low-density amorphous InGaZnO4 (5.53 g/cm³), O atom (bonded to 2 In, 1 Ga and 1 Zn; 2.84 Å from the defect) at an O vacancy (charge 0; the missing O was bonded to 2 In and 1 Ga; nearest metals Ga at 1.2 Å, In at 1.8 Å, In at 2.6 Å, Ga at 3.3 Å and Zn at 3.6 Å) / r2SCAN (remark: not checked against measurements; a learned potential made the glass; with the core hole its sign may differ) / O 1s binding energy shift in the initial-state approximation, relative to the O mean in the pristine film 0.53 eV / initial-state O 1s core-level shift (CLS) from the same atom's binding energy in the pristine structure 0.20 eV